## the product complex of the gas-phase protolysis Ni(acac)2 + HI → Ni(acac)I + Hacac, triplet; Hacac: acetylacetone (enol), acac: acetylacetonate
ωB97X-D3(BJ) results
net Hirshfeld charge on the first reactant moiety: 0.18 e
net unpaired spin population on the atoms from the first reactant: 1.92

## pre-reactive complex for the protonolysis reaction RuCl4 + N2H4 → Ru(NH2NH)Cl3 + HCl in the gas phase, calculated as a singlet
ωB97X-D3(BJ) results
net Hirshfeld charge on the first reactant moiety: -0.22 e